Computed values

isolated slab with 6 metal-atom layers built from bulk antipolar Pbca HfO2 in the (100) orientation, O exchanged for NH on both surfaces at 1 per 26 Å² each, indexed to lattice parameters 10.0, 5.2 and 5.0 Å | one-shot HSE06 on r2SCAN+rVV10 orbitals and geometries (remark: not checked against measurements; sensitive to the arrangement of H; the k-mesh can miss a band edge) | electron affinity (from the bulk band edge, mean of both faces) 1.71 eV
Al at the coherent twin boundary of a Σ3 (111)[1-10] symmetric tilt bicrystal of fcc Ir, replacing Ir, 1.3 solute atoms per nm² | r2SCAN + Landauer transport (remark: this method missed its lab check on pure metals' clean boundaries; may not be converged) | specific resistance added to the clean boundary's 0.108 fΩ m² | specific resistance 0.206 fΩ m² | mean electron reflection probability 28.0 % | Landauer conductance per area 1.362 ×10¹⁵ S/m²
bilayer α-In2Se3 with AcBbA BcCaB stacking (tetrahedral sides facing each other), biaxial strain ε = +1%, site order: bottom to top, uppercase = anion | optB86b-vdW (remark: not checked against measurements; a layer's own planes slip at some shifts, so it may keep its form only by symmetry) | valence band maximum relative to the vacuum above -6.492 eV | conduction band minimum relative to the vacuum above -6.020 eV
the Σ57 (871)[-111] symmetric tilt grain boundary in fcc Al | PBEsol (remark: not checked against measurements; the work of separation may be too high; may not be converged; may depend on the cell's size) | work of separation 1.97 J/m²
a-SiO2 slab with 4.1 surface OH per nm², reaction O-H* + MoO2Cl2 → O-MoO2Cl* + HCl at a full inhibitor layer of 2,2,6,6-tetramethyl-3,5-heptanedione (enol) (bound by Hthd + OH* → C11H19O2* + H2O; 1.4 per nm²), less one molecule per cell,, 1.45 nm² periodic slab model | rev-vdW-DF2//r2SCAN+rVV10 (remark: not checked against measurements; one patch of a glass that a learned potential made; the slab has a lower form) | transition-state energy (relative to the separated reactants) -0.21 eV | activation barrier (from the adsorbed state) 0.57 eV | reaction energy (from the separated reactants to the adsorbed products) -0.61 eV | reaction energy (from the separated reactants to the separated products) -0.21 eV
non-crystalline SiOCN with 11 atom % H (represented by Si40O40N18C10H14), reaction Si-O + H2 → Si-H + H-O of one molecule with one Si-O bond, at a representative 1.63 Å Si–O bond, attacked Si coordinated by 2 O, 1 N and 1 C, leaving O by 2 Si, Si–O–Si angle 126° | r2SCAN+rVV10 (remark: barely checked against measurements; the glass is a bond-switching model; probably about 0.2 eV too low, to judge by coupled cluster on molecules; the attacked bond doesn't fully break) | transition-state energy (relative to the free gas and the empty glass) 2.77 eV | activation barrier (from the molecule's lowest state beside the bond) 2.89 eV
P21/c Hf0.5Zr0.5O2 with 6.25% of the cations replaced by Al, charge-balanced by O vacancies at 1.56% site concentration, +1% biaxial strain relative to the polar phase's (001) plane, lowest-energy orientation for this phase, one Hf15Zr15Al2O63 SQS cell | r2SCAN (remark: not checked against measurements) | shortest edge of the pseudocubic cell 5.080 Å | middle edge of the pseudocubic cell 5.168 Å | longest edge of the pseudocubic cell 5.313 Å
Cl-decorated MoS2 single layer, 8.6 Cl adatoms per nm², in-plane supercell area: 1.40 nm2 | RPBE//r2SCAN+rVV10 (remark: a rebuilt layer, which a real surface needn't reach) | shift of the vacuum level from the unmodified surface (against the potential deep in the slab) 1.08 eV